{"compound": "rhombohedral TiTa5Ge3", "space_group": "R3, #146", "method": "SG4", "near-Fermi-level density of states (DOS, window half-width ≈ 0.2 eV) [states/eV per atom]": 0.467}
{"compound": "monoclinic ThZrTiO6", "space_group": "Cm, #8", "system": "uniaxial [100] strain of +1.6%", "method": "MACE-MPA-0 (machine-learned potential)", "elastic strain energy [meV per atom]": 1.532, "stress along the uniaxial loading direction (positive for tension) [GPa]": 2.199}
{"compound": "rhombohedral La2PtNi3", "space_group": "R-3m, #166", "method": "HISS", "volume per atom [A^3/atom]": 17}
{"compound": "monoclinic Hf2Te", "space_group": "C2/m, #12", "system": "biaxial ε∥ = +2%, (001) plane", "method": "PBEsol", "calculated band gap Eg [eV]": 0.0}
{"compound": "orthorhombic Sc2Sb2Se3Te3", "space_group": "Imm2, #44", "method": "OFR2", "remark": "doubtful: it includes the strain energy of another functional's geometry", "formation energy [eV atom⁻¹]": -0.6}
{"compound": "Zr2PdSi2", "space_group": "Immm", "system": "at 3 GPa", "method": "PBEsol", "volume per atom [A^3/atom]": 16}
{"compound": "monoclinic Al2Se3 (aluminium selenide)", "space_group": "C2/c, #15", "method": "PBEsol", "remark": "doubtful: the gap is so narrow that the bands may be crossed or inverted", "calculated band gap Eg [eV]": 0.0, "measured": "Al2Se3 (wurtzite, P63mc): band gap = 3.1 eV (298 K)"}
{"compound": "W2Mo2SSe7", "space_group": "P3m1", "system": "+1.5% biaxial strain in the (0001) plane, other dimensions held", "method": "GFN1-xTB (tight binding)", "remark": "doubtful: it relaxed to a cell whose proportions differ from the given one's by over 8%", "calculated lowest direct band-gap energy E_dir [eV]": 0.460}
{"compound": "trigonal Al8P4As3Sb", "space_group": "P3m1, #156", "method": "TASK", "calculated band gap Eg [eV]": 1.2}
{"compound": "monoclinic Mg4NiPtS8", "space_group": "C2/m, #12", "system": "uniaxial [100] strain of -1.6%", "method": "HSE06", "calculated band gap Eg [eV]": 0.0}
{"compound": "hexagonal Mn5Ta", "space_group": "P-62m, #189", "method": "SevenNet-0 (machine-learned potential)", "volume per atom [A^3/atom]": 12}
{"compound": "orthorhombic Zr4N3", "space_group": "Cmmm, #65", "method": "r2SCAN", "d_max from N to its first coordination shell [angstrom]": 2.300}
{"compound": "rhombohedral SnGe3Si10", "space_group": "R3m, #160", "method": "PET-MAD-S 1.6 (machine-learned potential)", "bulk elastic modulus [GPa]": 79}
{"compound": "monoclinic Nb3Co2Rh", "space_group": "Cm, #8", "method": "PET-OMat-S (machine-learned potential)", "volume per atom [A^3/atom]": 15}
{"compound": "monoclinic PbMoSe3Te", "space_group": "Pm, #6", "method": "r2SCAN", "calculated band gap Eg [eV]": 0.0}
{"compound": "monoclinic Na4NiO4", "space_group": "C2/m, #12", "method": "r2SCAN", "volume per atom [A^3/atom]": 13}
{"compound": "ZrPtAu7", "space_group": "Imm2", "method": "SevenNet-0 (machine-learned potential)", "remark": "without LO-TO splitting", "highest Γ-point phonon frequency [cm-1]": 156}
{"compound": "NaLiMoO4", "space_group": "I-4", "method": "r2SCAN", "remark": "doubtful", "mh* (harmonic average over directions) [m0]": 6.778}
{"compound": "monoclinic Mg4In4Sn", "space_group": "Cm, #8", "method": "PET-OMAD-S (machine-learned potential)", "bulk elastic modulus [GPa]": 42}
{"compound": "monoclinic Pb2Sn2HgS5", "space_group": "Cm, #8", "system": "biaxial ε∥ = +0.5%, (001) plane", "method": "HSE06", "a-axis length [angstrom]": 7.397, "unit-cell edge length b [angstrom]": 4.228, "c-axis lattice parameter [angstrom]": 16.73, "crystallographic density Dx [g/cm3]": 6.430, "average nearest-neighbour interatomic distance [angstrom]": 2.643, "minimum distance from S to its nearest neighbors [angstrom]": 2.371}
{"compound": "orthorhombic ZrFeH", "space_group": "Pmma, #51", "method": "RPA@PBEsol", "remark": "doubtful: it includes the strain energy of another functional's geometry", "formation energy [eV atom⁻¹]": -0.2}
{"compound": "monoclinic Ag9Zn2", "space_group": "C2/m, #12", "method": "MACE-MPA-0 (machine-learned potential)", "shear modulus (VRH average) [GPa]": 23.18, "VRH Young's modulus [GPa]": 63.42, "ν (Hill average)": 0.368, "vL (polycrystal) [km/s]": 3.412, "polycrystalline shear wave velocity [km/s]": 1.558, "Debye temperature ΘD from the average sound velocity [K]": 201.7}
{"compound": "rhombohedral Nb3Ta2Mo2", "space_group": "R-3m, #166", "system": "cell parameters taken from Nb3Ru2Mo2", "method": "PET-OMAD-S (machine-learned potential)", "elastic stiffness c44 [GPa]": 74.79, "ν (Hill average)": 0.382, "vL (polycrystal) [km/s]": 5.145, "polycrystalline shear wave velocity [km/s]": 2.245, "Debye temperature ΘD from the average sound velocity [K]": 302.1}
{"compound": "tetragonal Ru7Ir", "space_group": "P4/mmm, #123", "method": "r2SCAN", "net spin moment [Bohr magnetons per atom]": 0.9}